Zn2Ag4Ca (space group No. 139) was studied in PET-OMat-S (machine-learned potential) (remark: without LO-TO splitting), where its highest-frequency Γ mode without LO–TO splitting equals 179 1/cm.
Within LDA (VWN), a (110)-oriented IrMo surface (space group No. 123) (t_film = 3.9 Å) (remark: doubtful) is found to have a density of states N(E) averaged over approximately E_F ± 0.2 eV of 1.033 states/eV per atom.
a (001)-oriented CoZrGe surface (space group No. 62) (t_film = 10.7 Å) was studied in r2SCAN+rVV10, where its density of states N(E) averaged over approximately E_F ± 0.2 eV equals 0.844 states/eV per atom.
HfWSiGe3 (space group No. 5) was studied in r2SCAN, where its unit-cell parameter a equals 4.935 Å, its unit-cell edge length b equals 8.951 Å, its unit-cell edge length c equals 5.006 Å, its theoretical density equals 10.50 g cm⁻³, its average nearest-neighbor distance ⟨d_NN⟩ equals 2.580 Å and its average distance between Hf and its 14 nearest neighbours equals 2.969 Å.
A thin (110)-oriented layer of Na2KSb (roughly 8 Å in thickness, outermost Na sites occupied by In) was studied in PBEsol (remark: doubtful), where its WF equals 3.0 eV.
The point defect Hf_{Ni} (14-fold site) in Ni4Ti3 (space group No. 148) (1 out of 16) was studied in HSE06, where its density of states N(E) averaged over approximately E_F ± 0.4 eV equals 0.590 states/eV per atom.
Within PBEsol, the point defect v_{Zn}^{0} in ZnBeS2 (space group No. 122) (32-site supercell) (remark: doubtful: the moment doesn't fit the electron count, so bands are partly filled on this k-mesh) is found to have a M_tot per cell of 1.183 μ_B and a maximum local spin moment of 0.172 μ_B.
A neutral H interstitial in Al3PAs2 (space group I-4m2) (30-atom cell) was studied in DD-RSH-CAM (remark: doubtful: a hybrid seldom loses a moment, so this one has probably kept a false state from its start), where its calculated largest E_g near the Fermi energy equals 1.493 eV, its calculated energy gap between occupied and unoccupied states equals 0.000 eV, its M_tot per cell equals 0.000 μ_B and its maximum local spin moment equals 0.000 μ_B.